With DFT (r2SCAN), we obtain for the Al_Ti defect in a TiN(111)/orthorhombic Hf0.5Zr0.5O2/TiN(111) capacitor (in the terminating plane of the electrode at interface 1, site with 3 N, 1 O and 1 Zr bonded neighbors, sheet density 6.3×10¹³ cm⁻²) (remark: one site in one model; includes another atom's leaving its site) a nearest-neighbor distance of the Al atom, to N of 1.98 Å.